DFT results

hydroxylated α-cristobalite SiO2(101) (single silanols, 4.9 OH/nm²), band of the antisymmetric W-F stretch of F bonded to W (mixed with the motion of the slab's own bonds; the higher in wavenumber of 2 such; 2 modes per cell) at the reacting site after the step O-SiMe3* + WF6 → O-WF5* + SiMe3F (earlier: SiMe3(NMe2) binds at O-H and loses NMe2 as HNMe2), slab model with a cell area of 1.6 nm²
functional: rev-vdW-DF2
remark: the product may have lower forms
average length of the stretching bonds: 1.862 Å

β-Si3N4(0001) with 6.0 NH2 and 6.0 NH per nm², band of the symmetric N-H stretch of weakly hydrogen-bonded NH2 bonded to Si (3 modes per cell) at the reacting site before the step N-H* + SiPh(OMe)3 → N-SiPh(OMe)2* + MeOH, 1.5 nm² cell
functional: DFT-PBEsol
average length of the stretching bonds: 1.023 Å

uncovered (110) face of molybdenum, band of the C-H stretch of CH2 bonded to two Mo and N (the lower in wavenumber of 2 such; one mode per cell) at the reacting site after the step NMe2* → MeN=CH2* + H* (earlier: NMe2 is adsorbed alone), slab model with a cell area of 1.1 nm²
functional: r2SCAN+rVV10
remark: the product may have lower forms
average length of the stretching bonds: 1.154 Å
bond-parallel Cartesian force constant k∥ between the two bonded atoms: 16.9 eV/Å²

hydroxylated α-Al2O3(0001) with a bridging OH density of 15.3 nm⁻², band of the antisymmetric C-H stretch of CH3 bonded to O (4 modes per cell) at the reacting site after the step O-H* + SiPh(OMe)3 → O-SiPh(OMe)2* + MeOH, slab model with a cell area of 1.4 nm²
functional: DFT-PBEsol
remark: the product may have lower forms
average length of the stretching bonds: 1.105 Å

amorphous InGaZnO4 with a surface OH density of 6.9 nm⁻², band of the Ga-O stretch of OH bonded to Ga (one mode per cell) at the reacting site before the step O-AlCl2* + H2O → O-AlCl(OH)* + HCl (earlier: AlCl3 monomer binds at O-H and loses Cl as HCl), slab model with a cell area of 1.2 nm²
functional: r2SCAN+rVV10
remark: one small patch, and a learned potential made the glass
average length of the stretching bonds: 1.818 Å
bond-parallel Cartesian force constant k∥ between the two bonded atoms: 16.8 eV/Å²

AlN(10-10) with 1 ML NH2 atop surface Al and 1 ML H atop surface N (one per site), band of the symmetric N-H stretch of weakly hydrogen-bonded NH2 bonded to Al (2 modes per cell) at the reacting site before the step N-H* + N-Hf(NH2)3* → (N)2Hf(NH2)2* + NH3 (earlier: HfCl4 binds at N-H and loses Cl as HCl, then NH3 replaces the grafted group's Cl with NH2, releasing HCl (three times)), slab model with a cell area of 0.9 nm²
functional: rev-vdW-DF2
average length of the stretching bonds: 1.023 Å

HfO2(-111) (monoclinic, clean surface), band of the antisymmetric C-H stretch of CH3 bonded to N (the highest in wavenumber of 3 such; 2 modes per cell) at the reacting site after the step SiMe2(NMe2)2 → SiMe2(NMe2)* + NMe2*, slab model with a cell area of 1.3 nm²
functional: DFT-PBEsol
remark: the product may have lower forms
average length of the stretching bonds: 1.100 Å

clean Si(001)-(2×1) surface, band of the symmetric Sn-H stretch of SnH3 bonded to Ge (one mode per cell) at the reacting site after the step SnH4(g) → SnH3* + H* (at neighbouring atoms of two dimers in one row (bare Ge and bare Ge)), slab model with a cell area of 2.4 nm²
functional: r2SCAN+rVV10
remark: the product may have lower forms
average length of the stretching bonds: 1.711 Å
bond-parallel Cartesian force constant k∥ between the two bonded atoms: 12.6 eV/Å²

clean Si0.75Ge0.25(001) with the 2×1 reconstruction, band of the antisymmetric As-H stretch of AsH2 bonded to Si (one mode per cell) at the reacting site after the step AsH3(g) → AsH2* + H* (at the two atoms of one dimer (bare Si and bare Si)), slab model with a cell area of 2.4 nm²
functional: r2SCAN+rVV10
remark: the product may have lower forms
average length of the stretching bonds: 1.525 Å
bond-parallel Cartesian force constant k∥ between the two bonded atoms: 16.4 eV/Å²

bare (10-10) surface of GaN, band of the Ga-N stretch of N bonded to three Ga and Hf (mixed with the antisymmetric Hf-N stretch of N bonded to three Ga and Hf; symmetric Ga-N stretch of N bonded to three Ga and Hf; the lower in wavenumber of 2 such; one mode per cell) at the reacting site after the step HfCl4 → HfCl3* + Cl*, slab model with a cell area of 1.0 nm²
functional: r2SCAN+rVV10
remark: the product may have lower forms
average length of the stretching bonds: 2.006 Å
bond-parallel Cartesian force constant k∥ between the two bonded atoms: 5.6 eV/Å²
portion of the band attributable to the stated motion: 54 %

uncovered (111) face of silver, band of the symmetric N-C stretch of CH3 bonded to N (one mode per cell) at the reacting site after the step SiMe3(NMe2) → SiMe3* + NMe2*, slab model with a cell area of 1.2 nm²
functional: rev-vdW-DF2
remark: the product may have lower forms
average length of the stretching bonds: 1.461 Å

Ge(100)-(2×1), with one H on each dimer atom, band of the antisymmetric Hf-N stretch of N bonded to two C and Hf (mixed with the N-C stretch of CH2 bonded to C and N; one mode per cell) at the reacting site after the step Ge-H* + Hf(NEtMe)4 → Ge-Hf(NEtMe)3* + HNEtMe, 1.3 nm² cell
functional: rev-vdW-DF2
remark: the product may have lower forms
average length of the stretching bonds: 2.015 Å

uncovered (0001) face of ruthenium, band of the antisymmetric N-H stretch of NH2 bonded to two Ru (one mode per cell) at the reacting site before the step NH2* → NH* + H* (earlier: NH2 is adsorbed alone), slab model with a cell area of 1.0 nm²
functional: r2SCAN+rVV10
average length of the stretching bonds: 1.017 Å
bond-parallel Cartesian force constant k∥ between the two bonded atoms: 39.7 eV/Å²